Simulation summary

r2SCAN meta-GGA gives amorphous 29.9La2O3–45.5SiO2–24.7TiO2 (mol%) (remark: a learned potential made the glass) a static k value of 16.5. r²SCAN+rVV10 predicts that amorphous As22Sb18Se41S19 (remark: a learned potential made the glass) has a dens. of 4.454 g/cm^3, an elastic modulus (E) of 17.8 GPa, an average coordination number of 2.44, a mean bond length of 2.481 Å and an energy of formation from the elements of -0.114 eV per atom. r2SCAN meta-GGA gives amorphous As30Sb27Se43 (remark: a learned potential made the glass) a static k value of 20.0. r²SCAN+rVV10 gives amorphous 70HfO2–30MgO (mol%) (remark: a learned potential made the glass) a dens. of 8.111 g/cm^3, an elastic modulus (E) of 142 GPa, a mean cation coordination number of 5.98, a mean bond length of 2.083 Å and an energy of formation from the elements of -3.55 eV per atom. r²SCAN with HSE06's shift gives amorphous 54.4ZnO–18.3In2O3–27.2ZrO2 (mol%) (remark: a learned potential made the glass) an index of refraction at 633 nm of 2.099. r2SCAN meta-GGA gives amorphous Nb35Ta7Te58 oxide (remark: a learned potential made the glass) a static k value of 26.1. r2SCAN meta-GGA gives amorphous 46HfO2–32BaO–22ZrO2 (mol%) (remark: a learned potential made the glass) a static k value of 16.8. r2SCAN meta-GGA gives amorphous 79.5HfO2–20.5Sc2O3 (mol%) (remark: a learned potential made the glass) a static k value of 18.7. r2SCAN meta-GGA gives amorphous 66.7In2O3–33.3SnO2 (mol%) (remark: a learned potential made the glass) a static k value of 16.9. r²SCAN with HSE06's shift gives amorphous Si38In19Te43 (remark: a learned potential made the glass) an index of refraction at 1550 nm of 4.082. r²SCAN with HSE06's shift gives amorphous 10.5Ga2O3–19.9HfO2–5.5TiO2–64.1TeO2 (mol%) (remark: a learned potential made the glass) a computed E_g (Tauc) of 3.85 eV and an index of refraction at 633 nm of 2.069. r²SCAN+rVV10 predicts that amorphous 72Ta2O5–28Al2O3 (mol%) (remark: a learned potential made the glass) has a dens. of 6.458 g/cm^3, an elastic modulus (E) of 90.5 GPa, a mean cation coordination number of 5.16, a mean bond length of 1.910 Å and an energy of formation from the elements of -3.05 eV per atom. r2SCAN meta-GGA predicts that amorphous 69.1SiO2–24.5BaO–6.4Al2O3 (mol%) (remark: a learned potential made the glass) has a static k value of 7.12. r²SCAN with HSE06's shift predicts that amorphous 68HfO2–19SiO2–13ZrO2 (mol%) (remark: a learned potential made the glass) has a computed E_g (Tauc) of 5.64 eV and an index of refraction at 633 nm of 1.977. r²SCAN with HSE06's shift gives amorphous Si0.83Zr0.17O0.255N1.163 (remark: a learned potential made the glass) a computed E_g (Tauc) of 3.59 eV and an index of refraction at 633 nm of 2.115. HSE06 hybrid DFT gives amorphous Ge23Te69.3Se7.7 (remark: a learned potential made the glass) a computed bandgap without tail states of 1.31 eV.